DFT results

Formula	Symmetry	Case	Method	Remark	Surface energy [J/m²]
CdHf$_{2}$N$_{3}$Zr$_{2}$(10-12) surface	P6$_{3}$/mmc, No. 194	-	r2SCAN	-	1.86
Ca$_{2}$O$_{3}$(100) surface	P2/c, No. 13	-	r2SCAN+rVV10	-	0.59
Cd$_{6}$STe$_{5}$(111) surface	P-42$_{1}$m, No. 113	-	r2SCAN+rVV10	may be polar	0.50
NTaW(001) surface	P4/nmm, No. 129	-	r2SCAN	-	1.48
BiNaO$_{5}$Si(001) surface	C2/c, No. 15	-	r2SCAN	may be polar	1.00
Co$_{2}$Ga$_{4}$GeZn(110) surface	Pm, No. 6	NM calculation	r2SCAN+rVV10	perhaps lowered by a distortion	1.36
Pt5Si4	I4/m	(101) surface	r2SCAN	-	1.29
Nb3W2Si3C	C2/m	(111) surface	r2SCAN+rVV10	-	2.66
AlIn$_{2}$Ni$_{2}$(0001) surface	P-3m1, No. 164	NM calculation	PBEsol	-	1.18
MgPd2Zn	I4/mmm	(100) surface	r2SCAN	-	1.42
Al$_{3}$Fe(001) surface	P4$_{2}$/mnm, No. 136	NM calculation	r2SCAN	may be polar	2.06
Li3Bi3Te2O12	Ia-3d	(100) surface	PBEsol	-	0.96